Computed values

Cu2 Mg3 Pb1 [P4/mmm, tetragonal] by PET-OMAD-S (machine-learned potential) -> volume per atom 18 Å^3/atom
InAl3N3As [P3m1] by LDA -> volume per atom 14 Å^3/atom
Cs1 H2 Pt1 Rb1 [R3m, rhombohedral] by LDA -> volume per atom 27 Å^3/atom
B1 Pt3 Zr1 [Pm-3m, cubic] by PBEsol -> volume per atom 15 Å^3/atom
ordered Hg0.5Zn0.5Te [I-42d, tetragonal], at 4.5 GPa by r²SCAN -> volume per atom 29 Å^3/atom
P1 Pd5 Sn1 [P4/mmm, tetragonal] by r²SCAN+rVV10+SOC -> volume per atom 15 Å^3/atom
Cu2 In1 S1 Sc1 Se3 [P1, triclinic] by PET-MAD-S 1.6 (machine-learned potential) -> volume per atom 23 Å^3/atom
MnN [P-62m] by r²SCAN -> volume per atom 10 Å^3/atom